Calculated properties

tetragonal Hf₂TiO₆ (P4₂/mnm, no. 136); r2SCAN; density ρ 7.82 g cm⁻³; energy relative to the most stable decomposition products 50 meV atom⁻¹; cohesive energy E_c 7.42 eV atom⁻¹
rhombohedral ScZrSe₂ (R3̄m, no. 166), spin polarization neglected; r2SCAN; density ρ 5.99 g cm⁻³; cohesive energy E_c 5.18 eV atom⁻¹; DOS at the Fermi level 0.632 per eV per atom